When HfTaTi2N4 in Cmmm is calculated with HSE (remark: doubtful: it includes the strain energy of another functional's geometry), the enthalpy of formation is -1.59 eV atom⁻¹.

When Ti2MoPd in P4/mmm is calculated with HSE, the calculated Eg is 0.00 eV.

We ran GGA-PBEsol on CdZn4S2Te3 in Cm and found that its enthalpy of formation is -0.52 eV atom⁻¹.

When RuPdGa2 in Fm-3m is calculated with MACE-MPA-0 (machine-learned potential), the lowest zone-center optical phonon frequency (negative if imaginary) is 133.8 cm⁻¹.